(001)-oriented TiO₂/HfO₂ superlattice in the rutile structure, alternating 2 and 1 cation layers, zero stress, space group P21/c, ideal rutile axes with a ≤ b | PBEsol on r2SCAN+rVV10 geometries (remark: not checked against measurements; the rutile cell can't hold a distortion that may lower it; functionals give different space groups) | average oxygen Born charge along a -2.97 e | site-averaged b-axis Born effective charge of oxygen -3.00 e | site-averaged BEC of O along c -3.53 e
cation-codoped polar orthorhombic ZrO₂ containing Sc (6.25% of cation sites) and Nb (6.25% of cation sites), 0 GPa, Zr₂₈Sc₂Nb₂O₆₄ quasirandom supercell, single configuration, single domain, 1-axis on the long axis, 3-axis on the polarization vector as defined from cubic fluorite | DFT-HSE06 (remark: not checked against measurements) | e33 -1.47 C/m² | e31 -2.39 C/m² | e32 -1.91 C/m² | e15 -0.39 C/m² | e24 0.67 C/m²
Br atom loss from gaseous AlCl₂Br to form AlCl₂ | r2SCAN-D4//ωB97X-D3(BJ) (remark: not checked against measurements) | bond dissociation energy at 0 K 4.19 eV
amorphous SiO₂ with a surface F density of 4.1 nm⁻², HfCl4 adsorbed, at a gas pressure of 10 Pa, in a 1.45 nm² simulation cell | transition-state theory on optB88-vdW//r2SCAN+rVV10 (remark: not checked against measurements; one patch of a glass that a learned potential made; the slab has a lower form) | common logarithm of the fraction of sites occupied by the intact molecule at equilibrium at 250 °C, disregarding reactions -6.5
N segregated at the Σ3 (111)[11̄0] symmetric tilt grain boundary in fcc Rh, one solute per 0.75 nm² of boundary area | DFT-r2SCAN (remark: not checked against measurements; the host has moments that may be an artifact) | ΔE_seg,FS of an interstitial solute from bulk Rh, no solute repositioning after cleavage (negative if bound) -0.47 eV
B4C (Cm), interstitial Si | G₀W₀@r2SCAN + r2SCAN relaxation energies (remark: a lower state may be missing; the guest may have taken a host atom's site; the host's gap may be too narrow; not converged with the cell's size; not checked against measurements) | transition level ε(0/1-) measured from the VBM 2.26 eV | transition level ε(1-/2-) measured from the VBM 2.85 eV
diamond cubic elemental silicon (Fd3̄m, No. 227), Er substitutional (Er_Si), q = -1, with off-site relaxation of the erbium atom | DFT-r2SCAN | Er–Si distance for the 3 nearest Si atoms among the neighbors of Er and of its initial site 2.77 angstrom | d(Er–Si) for the 4th closest Si atom among the neighbours of Er and of its initial site 2.87 angstrom
regular germanium-germanium bond near the interface of GeO₂ on Ge(001), 1.1 Å into the Ge from interface 1, at a site bonded to 3 Ge + 1 O, Fermi level at the VBM of Ge | DFT-r2SCAN (remark: one site in one model; not checked against measurements) | E_f(0) vs. as-built neutral site 0.00 eV
CH₂ on Ru(0001)-(1×1)-H with H in fcc hollow sites, molecularly adsorbed at 0.99 per nm² | RPBE (remark: a bond of the surface opens) | shortest bond length between an C atom of the adsorbate and an H atom of the surface 1.11 angstrom
H₂ on F-precovered Mo(110) (7.1 F/nm²), slab cell with a surface area of 1.12 nm² | RPBE//rev-vdW-DF2 (remark: the same calculation in rev-vdW-DF2 missed its lab check on clean surfaces; the layer rearranges into a higher form than its reference, and a lower one may exist; it may split as it lands) | ΔE_ads relative to the clean surface (positive = weaker adsorption) 0.35 eV
O-site vacancy in a low-density amorphous InGaZnO₄ model (5.53 g/cm³), realization no. 7 of the 168-atom cell | HSE06 (relaxed in HSE06) (remark: a learned potential made the glass; not checked against measurements) | percolation barrier for migration, referenced to the deepest site, charge +2 1.69 eV
wurtzite-structure (B4) CoO(0001) with 5.7 bridging OH per nm², standing in for the native oxide of cobalt, inhibitor layer of acetylacetone (enol) (bound by Hacac + OH* → C5H7O2* + H2O), in-plane cell area 1.40 nm² | optB88-vdW//r2SCAN+rVV10 (remark: r2SCAN+rVV10 missed its lab check on layers' densities and losses; this method nearly closes the oxide's gap) | differential reaction energy per molecule between coverages of 0 and 0.7 nm⁻² -0.84 eV | differential reaction energy per molecule between coverages of 0.7 and 1.4 nm⁻² -0.84 eV | differential reaction energy per molecule between coverages of 1.4 and 2.1 nm⁻² -0.97 eV | differential reaction energy per molecule between coverages of 2.1 and 2.8 nm⁻² -0.62 eV | differential reaction energy per molecule between coverages of 2.8 and 3.6 nm⁻² 0.18 eV
post-reaction complex of the gas-phase protolysis TiCl₄ + N₂H₄ → Ti(NH₂NH)Cl₃ + HCl, singlet state | PW6B95-D3(BJ)//ωB97X-D3(BJ) (remark: not checked against measurements) | enthalpy relative to the separated reactants at 298 K -12.2 kJ/mol
monoclinic hafnium(IV) oxide (P2₁/c, No. 14), substitutional B on the Hf site (B_Hf), charge +1, spin 1, about C1 symmetry, nucleus: Hf with 7 O at 2.02 to 2.34 Å, 4.03 Å from the atom with the most spin | DFT-HSE06 (remark: a lower, rearranged state exists) | spin density integrated over the atom's Voronoi cell -0.015 electrons | s-orbital spin population in the atom's PAW sphere -0.001 electrons | integrated d spin density inside the atomic PAW sphere -0.014 electrons
the first transition state in the aqueous cleavage of the Si-Sb bond of SiH2(OH)-SbH2 (a cluster model of antimony-doped silicon) by HF2⁻, 3 further explicit waters, etchant at 1 mol/L, associative path; at this point: Si-F forms | B3LYP-D4/C-PCM (remark: the vibrations don't confirm a saddle) | distance between the central Si and the leaving Sb 2.600 angstrom | magnitude of the imaginary wavenumber 17 1/cm | d(Si–F) of the forming bond 2.416 angstrom | angle of the bond being formed to the leaving-group bond 78 degrees
F atom loss from gaseous TiFCl to form TiCl | ωB97M-V//ωB97X-D3(BJ) (remark: not checked against measurements) | bond dissociation energy at 0 K 6.38 eV
Ca5Hg3 (I4/mcm), r2SCAN structure | DFT-PBEsol | Fermi velocity averaged over the Fermi surface 3.45 ×10⁵ m/s
amorphous Ga2O3, H atom (neighbours Ga at 1.52 Å (which has 4 O); nearest O at 2.39 and 2.40 Å) at interstitial H (charge -1; as H on metal; nearest metals Ga at 1.5 Å, Ga at 2.9 Å, Ga at 2.9 Å, Ga at 3.0 Å and Ga at 3.3 Å) | DFT-r2SCAN (remark: such values missed their lab check, which had only other elements; a learned potential made the glass; usually not the lowest form at this charge) | C_Q(²H) 0.082 MHz | electric-field-gradient (EFG) asymmetry η 0.04
bare Pt(111) slab, reaction MoCl5 → MoCl4* + Cl* at a full inhibitor layer of bis(dimethylamino)dimethylsilane (bound by SiMe2(NMe2)2 → SiC6H17N2* + ½ H2; 1.2 per nm²), at a gas pressure of 10 Pa, in a 1.67 nm² simulation cell | transition-state theory on rev-vdW-DF2//r2SCAN+rVV10 (remark: not checked against measurements; its electronic state is in doubt; the product can fall back, so it assumes a further step that takes 1 s; with estimated vibrations) | base-10 logarithm of the per-site net rate in s⁻¹ at 250 °C, assuming no competing reactions -0.2 | base-10 logarithm of the per-site net rate in s⁻¹ at 400 °C, assuming no competing reactions 0.0 | base-10 logarithm of the per-site net rate in s⁻¹ at 550 °C, assuming no competing reactions 0.1
amorphous In-Ga-Zn oxide (In:Ga:Zn = 2:1:3), In atom (bonded to 7 O at 2.12 to 2.52 Å), defect-free, quenched sample 1 | HSE06 on r2SCAN geometries (remark: such values missed their lab check, which had only other elements; a learned potential made the glass) | C_Q(¹¹⁵In) 192 MHz
the gas-phase dissociation CFI2 → CFI + I | B2GP-PLYP-D3(BJ)//ωB97X-D3(BJ) (remark: not checked against measurements) | bond dissociation energy at 0 K 1.52 eV
rutile titanium(IV) oxide, substitutional Ag on the Ti site (Ag_Ti), total spin moment of 1 μB in the -2 charge state and 0 μB in the -3 charge state | DFT-r2SCAN (remark: depends on the cell's size; this method missed its lab check) | transition level ε(2-/3-) measured from the VBM 1.15 eV | transition level ε(2-/3-) measured down from the CBM 1.07 eV
Ta (elemental tantalum) (Im3̄m, No. 229), shear displacement of 1/2[11̄1] across the (110) slip plane, normal strain of −3% across the plane (negative = compressive), σ⊥ held at the resulting value and its work included | DFT-r2SCAN | magnitude of the slip vector 2.862 angstrom
gas-phase reaction AlMe(OH)2 → Al(OH)2 + Me | a collision-limit estimate on ωB97M-V//PBE0-D3(BJ) (remark: not checked against measurements) | log10 of the upper-bound first-order rate constant (s⁻¹) in the high-pressure limit at 200 °C -22.4 | log10 of the upper-bound first-order rate constant (s⁻¹) in the high-pressure limit at 300 °C -15.4 | log10 of the upper-bound first-order rate constant (s⁻¹) in the high-pressure limit at 400 °C -10.5